Simulation summary

1. In6Te3Se2S (Cm): PBE+D3(BJ) volume 28.3 A^3/atom
2. Pb4Se3S (Pm-3m): r2SCAN meta-GGA bulk modulus 53 GPa
3. Al (Fm-3m): SCAN average DOS within approximately ±0.4 eV of the Fermi level 0.374 states/eV per atom
4. SnGe4Si (P3m1), Ga substituting for Si, 1 in 4: DFT (PBE) unit-cell parameter a 4.143 angstrom, unit cell dimension c 10.23 angstrom, average bond length at the dopant site (4 nearest neighbors) 2.500 angstrom, volume change per atom 0.287 %
5. Fe2Ni (P-3m1): MACE-MPA-0 (machine-learned potential) volume 11.6 A^3/atom
6. Pd5CdAs (P4/mmm): DFT (PBEsol) average DOS within approximately ±0.4 eV of the Fermi level 0.368 states/eV per atom
7. In2GaAsSb2 (P3m1), Te substituting for Sb (next to 1 Ga and 3 In), 1 in 8: DFT (PBE) (remark: doubtful: it includes the strain energy of another functional's geometry) substitutional energy -0.33 eV
8. hexagonal close-packed Re, (10-10) surface plane, d_slab = 11.9 Å: r2SCAN meta-GGA work function φ 4.69 eV [observed: work function = 5.1 eV ((10-10) face, textured ribbon)]
9. YP2 (Pnma): DFT (PBEsol) average DOS within approximately ±0.4 eV of the Fermi level 0.449 states/eV per atom
10. WMo3S6Se2 (Pmm2), neutral sulfur vacancy (next to 1 Mo and 2 W), 24-site supercell, all Δμ = 0 relative to the elemental phases: r2SCAN+D3(BJ) defect formation energy 3.63 eV
11. CdHgSTe (R3m), antimony on the tellurium site, 1 in every 7 substituted: DFT (PBEsol) unit-cell parameter a 4.336 angstrom, unit cell dimension c 21.68 angstrom, average bond length at the dopant site (4 nearest neighbors) 2.717 angstrom, volume change per atom -0.371 %
12. α-cristobalite SiO2 (P41212), neutral Si vacancy, 24-atom cell: DFT (PBEsol) total spin moment per cell 4 μB
13. Ta (Im-3m): DFT (PBE) unit-cell parameter a 3.321 angstrom, calculated density 16.41 g/cm3, mean nearest-neighbour distance 2.876 angstrom, mean Ta–neighbor distance (8 nearest neighbors) 2.876 angstrom [observed: a = 3.3 Å (bcc, bulk), density = 16600 kg/m³ (at STP)]
14. TiGe2O6 (C2), (0 0 1) surface plane, d_slab = 17.3 Å: HSE06 hybrid DFT computed smallest direct gap 5.834 eV
15. Ag6InSn (P4/mmm), neutral Ag vacancy (site 1 of 2), 32-atom cell: r2SCAN+D3(BJ) average DOS within approximately ±0.4 eV of the Fermi level 0.327 states/eV per atom
16. SiGe (Cm), Bi substituting for Ge (site 5 of 5), 1 in 15: vdW-DF-cx (remark: doubtful: it includes the strain energy of another functional's geometry) substitutional energy 1.65 eV
17. cadmoselite (CdSe), (10-10) surface plane, d_slab = 7.5 Å: optB88-vdW E_vac − E_VBM 5.86 eV [observed: CdSe (wurtzite, P63mc): ionisation energy = 6.62 eV (photothreshold)]
18. wurtzite AlP, (10-10) surface plane, d_slab = 13.4 Å: PBE+D3(BJ) E_vac − E_VBM 5.57 eV
19. PtAu (R-3m): EAM (force field) volume 16.0 A^3/atom
20. Ge11Si (P3m1): PET-OMAD-S (machine-learned potential) C44 36.42 GPa
21. AlBN2 (R3m), (11-20) surface plane, d_slab = 5.7 Å: HSE06@PBE computed smallest direct gap 4.100 eV
22. orthorhombic MgSiN2 (Pna21), (010) surface, 16.2 Å film: DFT (PBE) E_vac − E_VBM 5.48 eV
23. MnP-type NiSi, (1 0 0) surface plane, d_slab = 7.6 Å: DFT (PBEsol) (remark: doubtful: the average over energy may be far from the value at the Fermi level itself, and can even change the other way) average DOS within approximately ±0.2 eV of the Fermi level 0.565 states/eV per atom
24. CdMnTe2 (P3m1): r2SCAN meta-GGA (remark: not the ground state) magnetic moment 1.25 μB/atom
25. Cu3NbSe3S (R3m), neutral niobium vacancy, 32-site supercell, all Δμ = 0 relative to the elemental phases: DFT (PBE) defect formation energy 5.27 eV
26. ThCo2Sn2 (P4/nmm), (1 0 0) surface plane, d_slab = 4.4 Å: DFT (PBEsol) E_surf 1.08 J/m^2
27. HfZrSe2Te2 (P3m1): r2SCAN+D3(BJ)-ATM enthalpy of formation -1.29 eV/atom
28. InAlAsBi (Pmm2): DFT (PBEsol) unit-cell parameter a 4.336 angstrom, cell parameter along the b axis 4.410 angstrom, unit cell dimension c 6.235 angstrom, calculated density 5.929 g/cm3, mean nearest-neighbour distance 2.611 angstrom, mean As–neighbor distance (4 nearest neighbors) 2.600 angstrom
29. Bi2TiMoO8 (C2): DFT (PBE) unit-cell parameter a 7.441 angstrom, cell parameter along the b axis 11.54 angstrom, unit cell dimension c 5.269 angstrom
30. ordered Ge2.5Si0.5N4 (I-4), neutral nitrogen vacancy (next to 3 Ge), 28-site supercell, all Δμ = 0 relative to the elemental phases: r2SCAN+D3(BJ)-ATM (remark: doubtful: it includes the strain energy of another functional's geometry) defect formation energy 2.92 eV
31. B2 CoAl (Pm-3m), neutral oxygen interstitial defect, supercell of 32 atoms: DFT (PBE) average DOS within approximately ±0.4 eV of the Fermi level 0.440 states/eV per atom
32. Li2Ag4SnGe (R-3m): DFT (PBEsol) unit-cell parameter a 4.547 angstrom, unit cell dimension c 22.31 angstrom